Simulation summary

1. As2O3 (diarsenic trioxide) (space group Fdd2), 2D sheet, 1L nanosheet: r²SCAN+D3(BJ) cleaving energy 0.19 J m-2
2. Zr4PtZn (space group C2/m): PET-OMAD-S (machine-learned potential) formation energy per atom -0.46 eV/atom